Computed values

According to N12, Y₅AuSe₄ (I4/m) has a density of states N(E) averaged over approximately EF ± 0.2 eV of 0.365 states/eV per atom. According to MS0, Ga substituting for Si (9-fold site) in La5Si3O (Fmmm) (1 in 12) (remark: doubtful: it includes the strain energy of another functional's geometry) has a substitution energy E_sub of 0.17 eV. At the DFT-r2SCAN level, a neutral Ti-site vacancy (next to 1 Pd, 4 Rh and 9 Ti) in Ti₄RhPd (P4/mmm) (54-atom cell) shows a density of states N(E) averaged over approximately EF ± 0.4 eV of 0.762 states/eV per atom. According to DFT-PBEsol, substitutional Sb on the Nb site in NbAu₂ (P6/mmm) (25% Sb) has a density of states N(E) averaged over approximately EF ± 0.4 eV of 0.489 states/eV per atom. According to EAM (force field), Co₃Cu₃Ni₂ (P2/m) has a transverse elastic wave velocity in the polycrystal of 2.784 km/s and a Debye temperature ΘD from the average sound velocity of 413.0 K. At the PET-OMat-S (machine-learned potential) level, Zr4GeC2As (P-6m2) (remark: without LO-TO splitting) shows a highest Γ-point phonon frequency of 516 cm^-1. At the DFT-HSE06 level, AuZn₅ (P-62m) shows a K0 of 96 GPa. According to DFT-PBEsol, SrAgP (P6₃/mmc) has a calculated maximum bandgap in the neighbourhood of the Fermi energy of 0.215 eV and a calculated energy gap between occupied and unoccupied states of 0.215 eV. According to B1WC, Lu substituting for Sc in ScIn2AlO6 (C2/m) (1 in 4) has a calculated maximum bandgap in the neighbourhood of the Fermi energy of 2.917 eV and a calculated energy gap between occupied and unoccupied states of 2.917 eV. According to DFT-PBEsol, substitutional Sn on the Bi site (site 2 of 2) in barium bismuthate (R3) (1 in 8) has a cell spin magnetic moment of 1 μ_B and a maximum local spin moment of 0.136 μ_B. According to DFT-r2SCAN, a neutral Ge antisite on the Si site (site 1 of 8) in SnGe₅Si₈ (R3m) (42-atom cell) has an average outward relaxation of the first-neighbor shell around the defect of 0.036 angstrom and a largest displacement of a host atom of 0.040 angstrom. At the DFT-HSE06 level, the (110) surface plane of ordered CoGa₀.₈Al₀.₂ (P4/mmm) (8.0 Å film) shows a calculated band gap of 0.00 eV. At the DFT-HSE06 level, ordered Mg₀.₅Cd₀.₅S₀.₇₅Te₀.₂₅ (P3m1) shows a unit-cell parameter a of 4.220 angstrom, a c lattice constant of 13.68 angstrom, a mass density of 3.913 g/cm^3, an average nearest-neighbor distance of 2.541 angstrom and a separation of the closest pair of atoms of 2.449 angstrom. According to DFT-PBEsol, a neutral Al vacancy (site 3 of 3) in Nb2MoAl3N6 (P3m1) (48-atom cell, from the pure elements) has a ΔEf of 5.87 eV. At the PBEsol+D3 level, a sheet of indium(III) bromide (C2/m) (2 layers) shows a cleaving energy of 0.25 J/m^2. At the DFT-HSE06 level, substitutional Sb on the Hf site in MgV₂HfO₆ (R3) (1 in 4) (remark: doubtful) shows a calculated maximum bandgap in the neighbourhood of the Fermi energy of 1.165 eV. At the DFT-r2SCAN level, Zn substituting for In in Sc2InN3 (Pmmm) (1 in 4) shows a unit-cell parameter a of 3.206 angstrom, a lattice parameter b of 4.532 angstrom, a c lattice constant of 9.591 angstrom, an average bond length at the dopant site (6 nearest neighbors) of 2.265 angstrom and an atomic volume change ΔΩ/Ω0 of -1.712 %. At the DFT-r2SCAN level, MgRhGa (P31m) shows a unit-cell parameter a of 6.531 angstrom and a c lattice constant of 3.936 angstrom. According to MS-PBEl, In₂Se₅ (C2/m) has a harmonic mean of the directional hole effective masses of 1.032 m_0. According to DFT-r2SCAN, La₈SiSb₅Bi₂ (Fmmm) (middle pair) has a density of states N(E) averaged over approximately EF ± 0.4 eV of 0.418 states/eV per atom and an E(pair) − E(isolated defects) of 0.027 eV. At the DFT-r2SCAN level, the (100) surface plane of VCoNi₂Si₅ (Imm2) (5.7 Å film) shows a density of states N(E) averaged over approximately EF ± 0.2 eV of 0.439 states/eV per atom. At the DFT-PBEsol level, substitutional Hf on the Y site in a sheet of yttrium(III) iodide (1 in 8) shows a substitution energy E_sub of 2.87 eV. At the HSE03 level, Hf₆PtAl₂ (P-62m) shows a density of states N(E) averaged over approximately EF ± 0.4 eV of 0.661 states/eV per atom. At the DFT-r2SCAN level, the (010) surface of MnAlB (C2/m) (7.3 Å film) shows an average nearest-neighbor distance of 1.978 angstrom, a slab thickness between the outermost nuclei of 6.232 angstrom and a separation of the closest pair of atoms of 1.588 angstrom.